First-principles data

Calculations on a 2D sheet of MnPdO₄ in C2/m, monoclinic (1 layer) with HSE06 (remark: not the ground state) yield an ionization potential of 9.30 eV.
Calculations on a neutral Pb-on-Te antisite defect (Pb_Te) (next to 3 K, 1 Pb and 2 Zr) in K₂PbZrTe₄ in P2/m, monoclinic (32-atom cell, from the pure elements) with HSE06 (remark: doubtful: it includes the strain energy of another functional's geometry) yield a defect formation energy of 2.93 eV.
Calculations on the (11-20) surface of SrPtO3 in R-3 (5.5 Å film) with HSEsol+SOC (remark: doubtful: it includes the strain energy of another functional's geometry) yield a surface energy of 1.23 J/m².
Calculations on a (001)-oriented HfTi₅Ga₆ surface in Immm, orthorhombic (11.9 Å film) with SevenNet-0 (machine-learned potential) yield a surface energy of 1.61 J/m².